DFT results

formula & space group & case & functional & remark & result \\
\hline
the gas-phase dissociative electron attachment e⁻ + HfClBr3 → HfClBr2⁻ + Br & - & - & CCSD(T)//ωB97X-D3(BJ) & not checked against measurements & reaction threshold energy from thermochemistry at 0 K 3.02 eV \\
amorphous oxide of In and Zn in the atomic ratio 5:1 & - & In atom (bonded to 6 O at 2.12 to 2.48 Å), quenched, defect-free, sample ID 1 & r²SCAN & such values missed their lab check, which had only other elements; a learned potential made the glass & ¹¹⁵In nuclear quadrupole coupling constant (C_Q) 225 MHz; asymmetry parameter η of the electric field gradient tensor 0.31 \\
Ru(0001)-p(2×2)-O (θ = 1/4, hcp sites) & - & Cl atom (in Cl3Hf; bonded to Hf, and to Ru of the surface; one of 2 alike) of the adsorbed product of the step HfCl4 → HfCl3* + Cl*, θ = 0.99 nm⁻² & r2SCAN ΔSCF on r2SCAN+rVV10 geometries & its lab check passed, but had no case like this; the product may have lower forms & Cl 2p3/2 core-level binding energy (CLBE, Fermi-level reference, aligned to one measured peak) 198.48 eV \\
alpha-aluminum oxide & - & C_Al-C_Al pair, most stable geometry for each charge state & HSE & not checked against measurements & relaxation volume for q = +3, E_F at the VBM 5.3 Å^3; relaxation volume ΔV_rel of the +3 charge state, Fermi energy at the conduction band edge 29.9 Å^3 \\
alpha-quartz silicon dioxide & - & Sn_Si-N_O pair, charge 0, spin 1/2, about C1 symmetry, nucleus: O with 2 Si at 1.62 Å, 2.79 Å from the atom with the most spin & HSE & - & smallest-magnitude principal value of the ¹⁷O hyperfine tensor -2.04 MHz; oxygen-17 hyperfine interaction tensor eigenvalue with the middle absolute value 2.21 MHz; ¹⁷O principal hyperfine coupling constant (largest in magnitude) 2.70 MHz; A_iso^core(¹⁷O) 1.04 MHz \\
bare RuAl (110) substrate & - & Cl atom (bonded to Al and 2 Ru of the surface; one of 3 alike) of reacted SiMeCl3 (split into CH3Si (on Al and Ru) and 3 × Cl (on Al and Ru)), θ = 1.00 nm⁻² & PBEsol ΔSCF on r2SCAN+rVV10 geometries & its lab check passed, but had no case like this; other products may be lower & Cl 2p3/2 core-level binding energy (CLBE, Fermi-level reference, aligned to one measured peak) 199.00 eV \\
amorphous InGaZnO4 (cooled at 3 K/ps) & - & Ga atom (bonded to 4 O; 2.66 Å from the defect) at an O vacancy holding two H (charge 0; as two H on metals; the missing O was bonded to 2 In and 1 Zn; nearest metals In at 2.0 Å, In at 2.1 Å, Zn at 2.2 Å, Ga at 2.9 Å and Zn at 3.3 Å) & r²SCAN & not checked against measurements; a learned potential made the glass; with the core hole its sign may differ & initial-state Ga 1s core-level shift (CLS) from the mean Ga binding energy in the defect-free film 0.02 eV; initial-state Ga 1s core-level shift (CLS) from the same atom's binding energy in the pristine structure -0.43 eV \\
TiCl4 adsorbed on amorphous Ta2O5 with 4.7 OH per nm² & - & coverage 0.79 per nm², intact & rev-vdW-DF2//r2SCAN+rVV10 & not checked against measurements; distant slab atoms move, so it may depend on the cell's size; one small patch, and a learned potential made the glass; the surface is metastable, as it has a lower form & adsorbate binding energy E_b (more negative = stronger binding) -1.17 eV \\
cobalt aluminide & Pm3̄m & freestanding 3.02-nm-thick (111)-oriented thin film, 37 atomic layers, Al-terminated on both sides, T = 300 K, transport along [12̄1] & RPBE on rescaled PBEsol geometries & not checked against measurements & G_ball/W 15.8 G₀/nm; ballistic conductance per unit area 0.399 ×10¹⁵ S/m²; bulk-normalized ballistic conductance per area 0.929; σ/σ_bulk (same constant τ) 0.703 \\
Ir(111) with 1.0 F per nm² on its terrace & - & etch step *IrF3 + *F → IrF4(g) (the Ir is an adatom, and takes F from the terrace), 1.02 nm² cell & rev-vdW-DF2//r2SCAN+rVV10 & not checked against measurements; the open-shell product is less sure & net reaction energy after product desorption 2.96 eV; desorption energy of the gaseous reaction product 2.41 eV; desorption energy of the gaseous product from its lowest adsorbed form found 2.43 eV \\
gas-phase reaction BCl(NMe2)2 → BCl(NMe2) + NMe2 & - & - & a collision-limit estimate on ωB97M(2)//PBE0-D3(BJ) & not checked against measurements & log10(k∞,max/s⁻¹) at 200 °C -31.6; log10(k∞,max/s⁻¹) at 300 °C -22.6; log10(k∞,max/s⁻¹) at 400 °C -16.2 \\
the fcc Rh(111) / L10 TiAl(101) junction & - & listed from the bottom up, matched at 13:6 surface cells, strained by up to 1%, each crystal's close-packed rows turned from the last one's by 16° & PBEsol + Landauer transport & the same calculation in r2SCAN missed its lab check on sharp joins of pure metals; an idealized interface; its magnetic state is unsure & area-normalized resistance 1.08 fΩ m²; average reflection probability R for electrons incident from the lower Rh side 75.6 %; R̄ for electrons incident from the upper TiAl 39.2 %; area-normalised Landauer conductance, G/A 0.5315 ×10¹⁵ S/m² \\
an O vacancy near the interface of Hf0.5Zr0.5O2/SiO2 on Si(001) & - & 3.7 Å into the amorphous Hf0.5Zr0.5O2 from interface 3, the second interface of SiO2 with Hf0.5Zr0.5O2, at a site bonded to 2 Hf + 1 Zr, Fermi level at the VBM of Si, against O2 molecules & r²SCAN & one site in one model; a lower structure may be missing; not checked against measurements & ΔH_f (q = +2) 5.74 eV \\
a-In–Ga–Zn–O with cation ratio In:Ga:Zn = 3:1:2 & - & O atom (bonded to 2 In and 2 Zn; 3.82 Å from the defect) at interstitial H (charge +1; as a hydroxyl; nearest metals Zn at 2.3 Å, Zn at 2.4 Å, In at 2.6 Å, In at 2.6 Å and In at 2.8 Å) & HSE06 on r2SCAN geometries & such values missed their lab check; a learned potential made the glass & C_Q(¹⁷O) -1.22 MHz \\
γ-indium monoselenide & - & point defect N_Se, substitutional site 3a, coordination number 3 with In ligands, mean bond length at the site 2.65 Å & r2SCAN+rVV10 with HSE06 band edges & may be too deep; only probably shallow; this method missed its lab check & E(1-/0) - E_VBM 0.17 eV; E_CBM - E(1-/0) 0.98 eV \\
gas-phase reaction CH3CH2SH + cyclo[OSiH2OSiH2OSiH2] → CH3CH2SSiH2OSiH2OSiH2OH & - & second reactant: a molecular model of a siloxane ring of three Si; surface modeled: silica & ωB97M-V//ωB97X-D3(BJ) & not checked against measurements & activation enthalpy ΔH‡ at 298 K for the singlet pathway from isolated reactants 130.7 kJ/mol \\
Al(CH₃)I* on Mo(111) & - & - & r2SCAN+rVV10//rev-vdW-DF2 & the same calculation in rev-vdW-DF2 missed its lab check; some starts fell apart, so it may be short-lived & formation energy ΔE_f with respect to solid aluminum and gaseous CH₄, HI and H₂ -3.58 eV \\
amorphous In-Ga-Zn oxide (In:Ga:Zn = 2:2:1) & - & Ga atom (bonded to 4 O; 3.24 Å from the defect) at interstitial H (charge -1; as H on metal; nearest metals In at 1.9 Å, In at 2.0 Å, In at 2.2 Å, Zn at 2.9 Å and Ga at 3.2 Å) & r²SCAN & not checked against measurements; a learned potential made the glass; usually not the lowest form at this charge; without the cell's charged background, about 0.2 eV higher per unit of positive charge; with the core hole its sign may differ & initial-state Ga 1s core-level shift (CLS) from the mean Ga binding energy in the defect-free film -0.26 eV; initial-state Ga 1s core-level shift (CLS) from the same atom's binding energy in the pristine structure -0.03 eV \\
an isolated pair of neutral Cu atoms & - & lowest electronic state found, relative to the separate atoms & scalar-relativistic ωB97M-V & not checked against measurements & V(r = 1.2 Å) 33.42 eV; V(r = 1.3 Å) 20.14 eV; V(r = 1.4 Å) 11.69 eV; V(r = 1.5 Å) 6.367 eV; V(r = 1.6 Å) 3.002 eV; V(r = 1.8 Å) -0.448 eV \\
reaction of Si(OH)F₂–OSiH₃ (model compound for SiO₂) with HF and the H₃O⁺ ion that cleaves the Si–O linkage in water & - & 3 additional explicit water molecules, 1 M preassociated etchant, associative pathway & ωB97M-V/C-PCM//B3LYP-D4 & this method missed its lab check & Gibbs free energy change from the separated reactants to the product complex at 25 °C 34.2 kJ/mol \\
third transition state in the aqueous cleavage of the Si-O bond of Si(OH)2F-OSi(OH)3 (a cluster model of SiO2) by acid hydrolysis with H3O⁺ & - & 3 further explicit waters, etchant at 1 mol/L, associative path; at this point: H transfer & ωB97M-V/SMD//B3LYP-D4 & - & Si-O Wiberg bond order (bond to the leaving group) 0.41; IAO charge on the central Si atom 1.93 e; partial charge on the leaving oxygen from intrinsic atomic orbital analysis -0.92 e \\
bare NiSi(010) surface, indexed in Pnma with b as the shortest axis & - & butanethiol adsorbed, in-plane cell area 1.13 nm² & r2SCAN+rVV10 & the slab has a lower form & change in the cell's dipole moment on adsorption (positive if its positive end points outward) 0.53 e Å; ΔΦ -0.85 eV; ΔZPE for adsorption 0.02 eV; entropy of adsorption in the harmonic approximation at 250 °C and 1 bar -180 J/(mol K) \\
aqueous conversion of [MoO2(C4H4O6)(OH)(H2O)]⁻ (distorted octahedral, singlet, ligand bound by 1 alcohol O and 1 carboxyl O, protonated at alcohol O and carboxyl O) to [MoO2(C4H4O6)(OH)]⁻ (square pyramidal, singlet, ligand bound by 1 alcohol O and 1 carboxyl O, protonated at alcohol O and carboxyl O) & - & balanced by liquid water; ligand, in any protonation state: L-tartrate & ωB97M-V/SMD//B3LYP-D4 with no outer waters & not checked against measurements & standard Gibbs free energy change at 25 °C -6.6 kJ/mol \\
NH adsorbed on Ni(111) & - & slab cell with a surface area of 0.85 nm² & rev-vdW-DF2 & not checked against measurements; the surface itself rearranges & mean energy of formation per adsorbate from NH₃(g) and H₂(g) at 11.8 per nm² 0.34 eV; mean energy of formation per adsorbate from NH₃(g) and H₂(g) at 13.0 per nm² 0.50 eV; mean energy of formation per adsorbate from NH₃(g) and H₂(g) at 14.2 per nm² 0.65 eV \\
LuCu5 & F-43m & r2SCAN structure & r2SCAN + SOC & - & Fermi velocity averaged over the Fermi surface 4.21 ×10⁵ m/s \\
Ti(N(CH₃)₂)2Cl₂* + AlH(CH₃)₂* → Ti(N(CH₃)₂)2Cl* + AlH(CH₃)₂Cl* on the Al-terminated γ-TiAl(110) surface & - & - & optB88-vdW//rev-vdW-DF2 & the same calculation in rev-vdW-DF2 missed its lab check; the saddle is only one stage's, and another may be higher; DFT didn't follow the whole path & activation energy relative to the separately adsorbed reactants 0.68 eV \\
a Si dangling bond (backed by three N) with Sb in place of the Si near the interface of SiO2 on Si3N4 & - & 6.8 Å into the amorphous Si3N4 from interface 1 & HSE & one site in one model; a metastable level; this method missed its lab check & thermodynamic transition level ε(0/-1) relative to the valence band maximum of amorphous Si₃N₄ 3.03 eV \\
4H-SiC & P63mc & interstitial Cu, 4H polytype, charge +1 & HSE & from a small supercell, whose images affect the defect strongly & Cu self-force constant (same in all directions) 15.7 eV/Å² \\
titanium & P6₃/mmc & bound vacancy–carbon pair, equilibrated vacancies, P_CH₄ = P_H₂ = 1 bar, provided no compound phase forms & PBEsol on rescaled r2SCAN geometries & not checked against measurements; a site further from the vacancy may bind it more; beyond the dilute limit, so only a formal value & log10 of the carbon solubility (atoms per host atom) at 800 °C -0.7 \\
cubic zirconium trialuminide & - & (110) single crystal, in-plane transport perpendicular to [001], fully diffuse surface scattering (p = 0) & r2SCAN + a Boltzmann size-effect model & not checked against measurements; its bulk resistivity comes from a calculation that missed its lab check & electrical resistivity as a 5 nm thin film at 295 K 17.9 micro-ohm cm; electrical resistivity as a 10 nm thin film at 295 K 14.0 micro-ohm cm; electrical resistivity as a 20 nm thin film at 295 K 11.8 micro-ohm cm \\
gas-phase reaction Te(OiPr)2 + NH3 → Te(NH2)(OiPr) + iPrOH & - & - & ωB97M(2)//PBE0-D3(BJ) & not checked against measurements & ΔrH(298 K) 15.4 kJ/mol \\
a 3-atom Ir cluster on bare TiN(111), ending in Ti & - & lowest form found, unreacted with the surface & r2SCAN+rVV10 & this method missed its lab check; the slab's magnetism may be an artefact & excess energy per atom relative to the bulk metal -0.39 eV; E_b/n relative to isolated gas-phase atoms (positive = bound) 7.96 eV \\